ReZrS4, two-dimensional structure / r2SCAN+SOC / calculated gap between filled and empty levels 0.000 eV
TaNbWRu (F-43m) / GGA-PBEsol / bulk modulus 263 GPa
Mg3YCu8 (P1), neutral Mg-on-Cu antisite (site 1 of 4), 36-atom cell, from the pure elements / GGA-PBEsol / defect formation energy 0.73 eV
Sn5In2 (Immm) / GGA-PBEsol / energy of formation 0.02 eV per atom
T′-La2CuO4 (I4/mmm), Ta substituting for La, 1 in 10 / BEEF-vdW / density of states within about 0.4 eV of the Fermi level 0.095 states/eV per atom
Pb7SSe5Te (Cm), neutral vacant lead site (Va_Pb) (site 5 of 7), supercell size: 42 atoms, reference: pure elements / BEEF-vdW (remark: doubtful: it includes the strain energy of another functional's geometry) / defect formation energy 2.13 eV
Sn3Si5Ge8 (R3m), antimony on the germanium site (Sb_Ge) (site 5 of 8), 1/24 substitution / r²SCAN / density of states within about 0.4 eV of the Fermi level 0.140 states/eV per atom
CoV7 (I4/mmm) / HSE12s / density of states within about 0.2 eV of the Fermi level 0.686 states/eV per atom
RhRu3La2Si2P2 (C2) / PBEsol+DMFT / largest lasting moment of a d shell in the paramagnet 0.038 μB / largest instantaneous moment of a d shell 1.447 μB / mass enhancement of the quasiparticles 1.061
ScIrGa2, (110) film, about 8 Å thick (on the ordered crystal's own axes), with Hf for the outermost Sc / mBEEF / density of states within about 0.2 eV of the Fermi level 0.479 states/eV per atom
AlGa5N5As (P3m1), neutral aluminum self-interstitial (Al_i), supercell size: 48 atoms, reference: pure elements / DFT-LDA (remark: doubtful: it includes the strain energy of another functional's geometry) / defect formation energy 0.56 eV
Zn2SrBaO4 (Amm2) / GGA-PBEsol / volume 14.4 Å³ per atom
Zn3PdPt2Zr3 (P31m), aluminum on the zinc site (Al_Zn), 1/9 substitution / r2SCAN+SOC / density of states within about 0.4 eV of the Fermi level 0.566 states/eV per atom
W2Mo (I4/mmm), (100) surface, 11.0 Å film / DFT-LDA / density of states within about 0.2 eV of the Fermi level 0.950 states/eV per atom
Li3Cs2I5 (C2/m), tellurium on the iodine site (Te_I) (3-fold site), 20% Te-doped / HSE12 / calculated widest gap near the Fermi level 2.545 eV / calculated gap between filled and empty levels 1.797 eV / net spin moment of the cell 1 μB / largest spin moment on one atom 0.576 μB
(010)-oriented AgPdS4 surface (P2/c), d_slab = 7.7 Å / HISS / calculated band gap 0.00 eV
(010)-oriented Sn2GeSi surface (Pm), H-terminated 6.4 Å slab / r²SCAN / ionization potential 5.14 eV
HfSeTe (Cm), neutral vacant hafnium site (Va_Hf) (next to 4 Se and 2 Te), periodic cell with 27 atoms / optB88-vdW / density of states within about 0.4 eV of the Fermi level 0.412 states/eV per atom
Rh2Ni3, (0001) film, about 10 Å thick ({111} on the underlying cubic axes), with Co for the outermost Ni / PBEsol+SOC / net moment 1.14 μB per atom
(110)-oriented NiPdCoFe surface (P4mm), d_slab = 7.2 Å / r²SCAN / work function 4.59 eV
B11 AgTi (P4/nmm), nickel on the silver site (Ni_Ag), 12.5% Ni-doped / GGA-PBEsol / density of states within about 0.4 eV of the Fermi level 0.642 states/eV per atom
GeP, two-dimensional structure / GGA-PBEsol / electron affinity 4.55 eV
RhSe2O8 (C2/m) / rev-vdW-DF2 / net moment 0.09 μB per atom
Ni7Pd (R-3m) / PET-OMat-S (machine-learned potential) / bulk modulus 198 GPa